1. Pd₂Ge (Pnma): PBE crystallographic density Dx 10.14 g/cc, mean nearest-neighbour distance 2.487 Å, a 6.488 Å, unit-cell edge length b 3.780 Å, c lattice constant 7.622 Å, avg. NN distance at the Pd site (13 neighbors) 2.909 Å; vs experiment: Pd2Ge (Fe2P type, P-62m): density 10.69 g/cm³ (X-ray density)
2. Ge2Sn (P-3m1): PBE crystallographic density Dx 5.208 g/cc, mean nearest-neighbour distance 2.579 Å, a 4.292 Å, c lattice constant 10.55 Å, avg. NN distance at the Sn site (4 neighbors) 2.664 Å
3. ordered IrGe₀.₂₅Si₀.₇₅ (Pm): PBE crystallographic density Dx 12.94 g/cc, mean nearest-neighbour distance 2.438 Å, a 5.579 Å, unit-cell edge length b 3.386 Å, c lattice constant 6.291 Å, interaxial angle β in the conventional cell 90.03 deg
4. HfSSe (R3m): PBE+D3(BJ) crystallographic density Dx 7.003 g/cc, mean nearest-neighbour distance 2.603 Å, a 3.571 Å, c lattice constant 18.65 Å, avg. NN distance at the Hf site (6 neighbors) 2.626 Å
5. cubic perovskite VCaO₃: PBE crystallographic density Dx 4.194 g/cc, mean nearest-neighbour distance 2.059 Å, a 3.804 Å, avg. NN distance at the V site (6 neighbors) 1.902 Å; vs experiment: a = 3.76 Å (cubic perovskite); VCaO3 (perovskite type, Pnma): density 4.291 g/cm³ (X-ray cell volume)
6. Cd3CuO4 (C2/m): PBE crystallographic density Dx 7.585 g/cc, mean nearest-neighbour distance 2.184 Å, a 10.94 Å, unit-cell edge length b 3.348 Å, c lattice constant 5.665 Å, interaxial angle β in the conventional cell 101.2 deg
7. VWSb₂ (P6̄m2): PBE crystallographic density Dx 10.17 g/cc, mean nearest-neighbour distance 2.717 Å, a 3.515 Å, c lattice constant 7.299 Å, avg. NN distance at the V site (6 neighbors) 2.705 Å
8. MgTe (F-43m): PBEsol crystallographic density Dx 3.785 g/cc, mean nearest-neighbour distance 2.787 Å, a 6.436 Å, avg. NN distance at the Mg site (4 neighbors) 2.787 Å; vs experiment: a = 6.42 Å (zincblende); MgTe (wurtzite, P63mc): density 3.85 g/cm³
9. GeBiGa₃Te₇ (P3m1): rVV10 crystallographic density Dx 6.370 g/cc, mean nearest-neighbour distance 2.920 Å, a 4.223 Å, c lattice constant 23.36 Å, avg. NN distance at the Ga site (6 neighbors) 2.969 Å
10. Sn₂GeSiO₈ (Pm): r²SCAN crystallographic density Dx 6.286 g/cc, mean nearest-neighbour distance 1.893 Å
11. HfGeO4 (Pnc2): PBE crystallographic density Dx 8.013 g/cc, a 4.968 Å, unit-cell edge length b 4.798 Å, c lattice constant 5.479 Å, avg. NN distance at the Hf site (6 neighbors) 2.096 Å
12. GaAlIn₆S₈ (Amm2): r²SCAN crystallographic density Dx 4.193 g/cc, mean nearest-neighbour distance 2.476 Å, a 11.22 Å, unit-cell edge length b 11.70 Å, c lattice constant 6.287 Å, avg. NN distance at the S site (2 neighbors) 2.385 Å
13. ZrGe (Cmcm): PBE crystallographic density Dx 7.197 g/cc, mean nearest-neighbour distance 2.695 Å, a 3.825 Å, unit-cell edge length b 10.17 Å, c lattice constant 3.888 Å, avg. NN distance at the Zr site (7 neighbors) 2.845 Å
14. Pb₄BeSSe₄ (I4mm): PBE crystallographic density Dx 7.053 g/cc, mean nearest-neighbour distance 2.620 Å, a 4.309 Å, c lattice constant 30.06 Å, avg. NN distance at the Be site (6 neighbors) 2.776 Å
15. CaTiO3 (P4mm): PBEsol crystallographic density Dx 3.881 g/cc, mean nearest-neighbour distance 1.975 Å, a 3.812 Å, c lattice constant 4.002 Å, avg. NN distance at the Ca site (12 neighbors) 2.767 Å; vs experiment: CaTiO3 (Pnma): density 4 g/cm³
16. ordered Hf₀.₅Ti₀.₅N (Pmmn): PBEsol crystallographic density Dx 10.12 g/cc, mean nearest-neighbour distance 2.165 Å, a 3.038 Å, unit-cell edge length b 5.258 Å, c lattice constant 5.227 Å, avg. NN distance at the Ti site (6 neighbors) 2.156 Å